{"formula": "hexagonal close-packed elemental ruthenium", "xc": "WC", "average DOS within approximately ±0.2 eV of the Fermi level [states/eV per atom]": 0.786, "mean Fermi speed [10⁵ m/s]": 6.856}
{"formula": "MoN (molybdenum mononitride)", "sg": "P63/mmc, No. 194", "case": "biaxially strained by +3% in the (0001) plane", "xc": "DFT (r2SCAN)", "average DOS within approximately ±0.2 eV of the Fermi level [states/eV per atom]": 0.411}
{"formula": "Cd5Sn", "sg": "R32", "case": "+2% biaxial strain in the (0001) plane, other dimensions held", "xc": "DFT-LDA", "average DOS within approximately ±0.2 eV of the Fermi level [states/eV per atom]": 0.415}
{"formula": "AuCd3", "sg": "Pm-3m, No. 221", "xc": "vdW-DF-cx", "average DOS within approximately ±0.2 eV of the Fermi level [states/eV per atom]": 0.286}